First-principles data

1. Ge(110), with one H on each top Ge atom, after adsorbing 2.2 HCl per nm², 1.36 nm² cell: r²SCAN+rVV10 (remark: a rebuilt layer, which a real surface needn't reach; from a provisional projection) mean ICOHP for Cl-Ge pairs where the added Cl binds to 1 Ge -5.80 eV, mean chlorine–germanium bond order (ICOBI) for added chlorine bound to 1 Ge 0.83